Computed values

* Co2GeSi (space group Pmma): DFT (PBEsol) density ρ 7.731 g cm⁻³, mean nearest-neighbor separation 2.356 angstrom, cell parameter a 4.406 angstrom, b 4.405 angstrom, lattice parameter c 4.839 angstrom, Co-site bond length averaged over the 6 nearest neighbours 2.378 angstrom
* Co2Ga2Se5 (space group P-3m1): DFT-LDA magnetic moment 0.05 μB/atom
* As4SeO7 (space group P-1): HSE06+D3(BJ) computed electronic band gap 3.54 eV
* Sb2O3 (space group P63mc), at 4 GPa: HSE06 hybrid DFT relative change in volume ΔV/V0 -3.430 %
* SrAlBr6 (space group Fm-3m): r2SCAN meta-GGA computed electronic band gap 0.00 eV
* Hg6S2SeTe3 (space group C2/m): HSE06 hybrid DFT computed electronic band gap 0.00 eV
* MoNi3Ag4 (space group R3m): EAM (force field) (remark: without LO-TO splitting) highest phonon wavenumber at q = 0 (without LO–TO splitting) 258 cm⁻¹
* Li4Ta3NbO12 (space group Im-3m): HSE06 hybrid DFT formation energy from the elements -2.64 eV/atom
* HfZrTi6N8 (space group Fmmm): GFN1-xTB (tight binding) average volume per atom 9.4 A^3/atom
* Cu2RhCo4Ni (space group P4/mmm): r2SCAN meta-GGA average volume per atom 11.5 A^3/atom
* Pb4AtI7 (space group Cm): rVV10 formation energy from the elements -0.96 eV/atom
* V5W3Pd4 (space group I4mm), I4mm order with 67% unlike pairs: DFT (PBEsol) computed electronic band gap 0.00 eV
* Cu2SO3 (space group P21/c): r2SCAN meta-GGA electron effective mass m* 1.90 m0
* Ta4Co7Ag (space group R-3m), -1% uniaxial strain along [1-100]: EAM (force field) ΔE vs. the undeformed cell 0.740 meV per atom, σ_uniaxial (tensile > 0) -1.729 GPa
* Bi2Ta2O7 (space group Fd-3m), on the lattice of Bi2Ir2O7: r2SCAN meta-GGA D(E) averaged from about 0.4 eV below to about 0.4 eV above EF 0.515 states/eV per atom
* In2GaAlSb4 (space group Amm2), +1% biaxial strain in the (001) plane: DFT (PBEsol) (remark: without LO-TO splitting) highest phonon wavenumber at q = 0 (without LO–TO splitting) 294 cm⁻¹
* Ti2Ta2Ru2Co3Ni3 (space group Cm): r2SCAN meta-GGA average volume per atom 13.0 A^3/atom
* spinel Ni2GeO4: AM05 magnetic moment 0.57 μB/atom
* Nb3CoNi2Si3 (space group P3m1), +1% biaxial strain in the (0001) plane: DFT (PBEsol) ΔE vs. the undeformed cell 2.353 meV per atom, average in-plane normal stress (+ tensile, − compressive) 2.598 GPa
* CrCu2 (space group I4/mmm): r2SCAN meta-GGA D(E) averaged from about 0.4 eV below to about 0.4 eV above EF 0.364 states/eV per atom, maximum site-projected spin moment 3.383 μ_B
* Co2Pt2Ni3Al7 (space group P4/mmm), +2% biaxial strain in the (001) plane: r2SCAN meta-GGA electron spin polarization in an energy window around EF 4.61 %, maximum site-projected spin moment 0.786 μ_B
* LaY2O4 (space group Cmcm), -0.75% biaxial strain in the (001) plane: HISS (remark: doubtful: the average over energy may be far from the value at the Fermi level itself, and can even change the other way) D(E) averaged from about 0.4 eV below to about 0.4 eV above EF 0.119 states/eV per atom
* Zn2GePbP4 (space group I-4): SevenNet-0 (machine-learned potential) average volume per atom 22.9 A^3/atom
* Hg3Cd2S5 (space group R3m): MACE-MPA-0+D3(BJ) (machine-learned potential) formation energy from the elements -0.39 eV/atom
* Ni2AuTe6 (space group P-31m): HSE06 hybrid DFT wavenumber of the lowest-lying optical phonon at the Brillouin zone centre (negative if imaginary) -41.98 cm⁻¹
* Cs2Sr2AsSb (space group P4mm): HSE06 hybrid DFT (remark: doubtful: it includes the strain energy of another functional's geometry) formation energy from the elements -0.90 eV/atom
* In3Ag2Co2Sb3 (space group P3m1), -3.6% uniaxial strain along [1-100]: rev-vdW-DF2 average volume per atom 22.0 A^3/atom
* V5Pd (space group C2/m), -2.25% biaxial strain in the (001) plane: r2SCAN+rVV10 average volume per atom 13.0 A^3/atom
* HfSiO4 (space group F-43m), -1.2% uniaxial strain along [110]: SCAN+rVV10 computed electronic band gap 5.19 eV; vs lab value: unstrained HfSiO4 (amorphous): band gap = 6.0 eV
* Pb3Zn3S2Se4 (space group Cm): r2SCAN meta-GGA average volume per atom 28.6 A^3/atom
* half-Heusler TiCoAs (space group F-43m): DFT-LDA Voigt-Reuss-Hill Poisson ratio ν_VRH 0.277, isotropic aggregate VP 6.737 km/s, aggregate shear-wave velocity VS 3.745 km/s, elastic Debye temperature θD 517.3 K
* Mn2Pd4InP (space group R-3m): DFT (PBEsol) aggregate shear-wave velocity VS 1.948 km/s, elastic Debye temperature θD 267.3 K